Calculated properties

| Compound | Symmetry | Case | Theory | Computed VBM–CBM gap [eV] | observed |
|---|---|---|---|---|---|
| zinc blende GaN | - | - | B3LYP | 3.21 | band gap 3.3 eV (zincblende, 0 K) |
| NaBeP | P63/mmc, hexagonal | - | DFT-r2SCAN | 1.78 | - |
| tetragonal BaO2 | I4/mmm, tetragonal | uniaxial ε_[100] = -3%, ε⊥ = 0 | DD-r2SCANH | 5.17 | - |
| RbKCa2As2 | P4mm, tetragonal | in the RbKCa2P2 lattice | GW (G0W0 from HSE06) | 2.72 | - |
| BaLa2S4 | Fd-3m | - | DFT-r2SCAN | 2.87 | - |
| MgZnTe2 | I-42d | - | HISS | 3.14 | - |
| SrHf2Pt2 | I4/mmm | - | DFT-r2SCAN | 0.00 | - |
| Y3CuPbS7 | P63, hexagonal | - | DFT-PBEsol | 0.54 | - |
| PbGe9 | I-4m2, tetragonal | - | GFN1-xTB (tight binding) | 0.00 | - |
| rock salt YN | Fm-3m, cubic | (001) biaxial strain, ε = +0.5% | DFT-HSE06 | 1.06 | unstrained YN (Fm-3m): band gap 1.5 eV |
| Sr2PtPd3 | R-3m, rhombohedral | (10-10) biaxial strain, ε = -0.8% | DFT-HSE06 | 0.00 | - |
| GaAl4P5 | I-4, tetragonal | (001) biaxial strain, ε = +0.8% | DFT-HSE06 | 2.20 | - |
| CaYAgTe3 | Cmcm, orthorhombic | - | DFT-r2SCAN | 1.04 | - |
| Ti2TaVC2 | Cm, monoclinic | - | DFT-HSE06 | 0.00 | - |
| AuAg2Zn | C2/m, monoclinic | - | PBEsol+D3(BJ) | 0.00 | - |
| TiRh2 | P2/m, monoclinic | - | DFT-HSE06 | 0.00 | - |
| Tl3NbO4 | Imm2 | at 4 GPa | optB88-vdW | 2.17 | - |
| MgCdZnS3 | Cm, monoclinic | - | DFT-PBEsol | 1.96 | - |
| chalcopyrite MgGeSb2 | - | - | r2SCAN0 | 1.68 | - |
| Ta3AgAu2 | C2/m, monoclinic | - | HSEsol | 0.00 | - |
| Y2O3 | R-3c, rhombohedral | - | EV93 | 5.11 | Y2O3 (Ia-3): band gap 5.6 eV (approximate) |
| blue gold (AuIn2) | - | +1% (110) biaxial strain, out-of-plane dimension fixed | DFT-HSE06 | 0.00 | unstrained AuIn2 (Fm-3m): band gap 0 eV (a metal, no gap) |
| Ba2CoGa | R3m | - | r2SCAN+rVV10 | 0.00 | - |
| Mg4ZnS2Se3 | Imm2, orthorhombic | - | DFT-HSE06 | 3.60 | - |
| CsAlSe2 | Ama2, orthorhombic | - | r2SCAN+D3(BJ)-ATM | 3.33 | - |
| CsKAg2O4 | C2, monoclinic | (001) biaxial strain, ε = -2% | B3PW91 | 3.12 | - |
| In2Al3As5 | I-4m2, tetragonal | under 1 GPa | DFT-HSE06 | 1.78 | - |
| Mg2SnGeO6 | R3, rhombohedral | - | DD-PBE0 | 6.15 | - |
| Zr2Fe2Al | C2/m, monoclinic | - | rev-vdW-DF2 | 0.00 | - |
| LaMn2Ge2N | Cmmm, orthorhombic | (001) biaxial strain, ε = +2% | DFT-r2SCAN | 0.00 | - |
| KRbMg3GeP4 | P2, monoclinic | uniaxial ε_[001] = +2.4%, ε⊥ = 0 | DFT-HSE06 | 1.67 | - |
| Cu2Au7 | P-31m, trigonal | - | DFT-HSE06 | 0.00 | - |